DFT results

Compound	Symmetry	Case	Theory	Remark	Result
trigonal Mo₂SbTe₃	#156	-	r2SCAN+rVV10	-	mean density of states in a window of roughly ±0.4 eV centred on E_F 0.701 states/eV per atom
trigonal MoReTe₄	#164	-	PBE+D3(BJ)	-	mean density of states in a window of roughly ±0.4 eV centred on E_F 0.480 states/eV per atom; spin polarization around the Fermi energy 19.83 %; highest spin magnetic moment among all atomic sites 0.510 μ_B
cubic ZnMn₂Te₄	#227	(111) in-plane biaxial strain of +1.5%, no out-of-plane cell relaxation	DFT-PBE	-	mean density of states in a window of roughly ±0.4 eV centred on E_F 0.459 states/eV per atom; spin polarization around the Fermi energy 52.50 %; highest spin magnetic moment among all atomic sites 3.728 μ_B; mean in-plane stress (negative in compression) 1.549 GPa
WReO6	P4/mbm	-	DFT-PBEsol	-	mean density of states in a window of roughly ±0.4 eV centred on E_F 0.162 states/eV per atom
CdCuO2	P3m1	-	DFT (LDA)	-	mean density of states in a window of roughly ±0.4 eV centred on E_F 0.514 states/eV per atom; highest spin magnetic moment among all atomic sites 0.002 μ_B
hexagonal Cu₂PI	#187	-	PBE+D3(BJ)	-	mean density of states in a window of roughly ±0.4 eV centred on E_F 0.388 states/eV per atom
orthorhombic SrCa₂Cu₃O₆	#65	-	DFT-PBE	-	mean density of states in a window of roughly ±0.4 eV centred on E_F 0.194 states/eV per atom
tetragonal NiPd	#123	P4/mmm ordering, 22% unlike pairs	SCAN	-	mean density of states in a window of roughly ±0.4 eV centred on E_F 1.117 states/eV per atom; spin polarization around the Fermi energy -57.47 %; highest spin magnetic moment among all atomic sites 0.867 μ_B
Sr3NbRu2O9	Cmmm	+2% biaxial strain in the (001) plane, other dimensions held	DFT-PBE	-	mean density of states in a window of roughly ±0.4 eV centred on E_F 0.379 states/eV per atom; spin polarization around the Fermi energy -32.44 %; highest spin magnetic moment among all atomic sites 0.988 μ_B; strain energy E_s 11.89 meV/atom; mean in-plane stress (negative in compression) 7.325 GPa
orthorhombic FeCo₂B	#62	-	WC	-	mean density of states in a window of roughly ±0.4 eV centred on E_F 0.897 states/eV per atom; spin polarization around the Fermi energy -54.23 %; highest spin magnetic moment among all atomic sites 2.240 μ_B
trigonal Ti₃Nb₃Al₂C₄	#156	-	DFT-PBEsol	-	mean density of states in a window of roughly ±0.4 eV centred on E_F 0.324 states/eV per atom
trigonal Ta₃NbNi₈	#156	shear strain of +1.5% between the [0001] and [11̄00] directions	DFT-r2SCAN	-	mean density of states in a window of roughly ±0.4 eV centred on E_F 1.230 states/eV per atom; strain energy E_s 0.728 meV/atom; σ_shear 1.235 GPa
tetragonal Co₃Ni₂Si₁₀	#139	-	LAK	-	mean density of states in a window of roughly ±0.4 eV centred on E_F 0.195 states/eV per atom
monoclinic Ru₆PdNiSi₄	#6	under biaxial strain of -2.25% in the (001) plane	DFT-PBE	-	mean density of states in a window of roughly ±0.4 eV centred on E_F 0.800 states/eV per atom; strain energy E_s 12.63 meV/atom; mean in-plane stress (negative in compression) -6.891 GPa
InVSe4	P21/c	spins ferromagnetic	DFT-PBEsol	-	mean density of states in a window of roughly ±0.4 eV centred on E_F 0.525 states/eV per atom; spin polarization around the Fermi energy 13.22 %; highest spin magnetic moment among all atomic sites 1.436 μ_B
orthorhombic W₂VCrN₄	#25	uniaxial strain ∥ [100]: +2%, transverse dimensions constant	optB88-vdW	-	mean density of states in a window of roughly ±0.4 eV centred on E_F 0.558 states/eV per atom
monoclinic In₂Ga₃AlP₆	#8	pressurized to 3 GPa	DFT (LDA)	doubtful: the average over energy may be far from the value at the Fermi level itself, and can even change the other way	mean density of states in a window of roughly ±0.4 eV centred on E_F 0.285 states/eV per atom
Sn2Si4C5Ge	Pm	-1% uniaxial strain along [100]	DFT (LDA)	-	mean density of states in a window of roughly ±0.4 eV centred on E_F 0.081 states/eV per atom
hexagonal AlB₂As₃	#187	pressurized to 0.5 GPa	PBE+D3(BJ)	-	mean density of states in a window of roughly ±0.4 eV centred on E_F 0.261 states/eV per atom
monoclinic CoPt₄Al₇	#10	pressurized to 4 GPa	DFT (LDA)	-	mean density of states in a window of roughly ±0.4 eV centred on E_F 0.447 states/eV per atom
trigonal TiCrN₂	#164	under biaxial strain of +1% in the (0001) plane	DFT-r2SCAN	-	mean density of states in a window of roughly ±0.4 eV centred on E_F 0.293 states/eV per atom; spin polarization around the Fermi energy 1.41 %; highest spin magnetic moment among all atomic sites 2.827 μ_B
hexagonal Pd₆MoSi₆	#191	-	DFT-PBEsol	-	mean density of states in a window of roughly ±0.4 eV centred on E_F 0.408 states/eV per atom
monoclinic Si₂GeSn	#8	-	RPBE+SOC	-	mean density of states in a window of roughly ±0.4 eV centred on E_F 0.116 states/eV per atom
rhombohedral Cd₇SeTe₆	#166	-	DFT (LDA)	doubtful	mean density of states in a window of roughly ±0.4 eV centred on E_F 0.352 states/eV per atom
monoclinic Pd₄SiGe₃	#11	pressurized to 12 GPa	r2SCAN+SOC	-	mean density of states in a window of roughly ±0.4 eV centred on E_F 0.249 states/eV per atom
monoclinic Hf₃Ti₂MoN₆	#6	under biaxial strain of -1.6% in the (010) plane	DFT-r2SCAN	-	mean density of states in a window of roughly ±0.4 eV centred on E_F 0.371 states/eV per atom; mean in-plane stress (negative in compression) -9.136 GPa
monoclinic Nb6C5	C2/m	-	DFT-r2SCAN	-	mean density of states in a window of roughly ±0.4 eV centred on E_F 0.324 states/eV per atom
orthorhombic ScB₇N₈	#44	-	DFT (LDA)	doubtful	mean density of states in a window of roughly ±0.4 eV centred on E_F 0.089 states/eV per atom
hexagonal Ni₆MoSi₆	#191	under biaxial strain of +2.4% in the (0001) plane	DFT-PBE	doubtful	mean density of states in a window of roughly ±0.4 eV centred on E_F 0.433 states/eV per atom
tetragonal K₃NaCu₄Mo₄N₈	#119	pressurized to 6 GPa	DFT-PBE	-	mean density of states in a window of roughly ±0.4 eV centred on E_F 0.521 states/eV per atom
KRu4O8	I4/m	+0.5% uniaxial strain along [001]	DFT-PBE	-	mean density of states in a window of roughly ±0.4 eV centred on E_F 0.683 states/eV per atom; strain energy E_s 0.227 meV/atom; uniaxial tensile stress (negative in compression) 1.600 GPa
hexagonal ZrMoN₂	#174	-	DFT-PBEsol	-	mean density of states in a window of roughly ±0.4 eV centred on E_F 0.195 states/eV per atom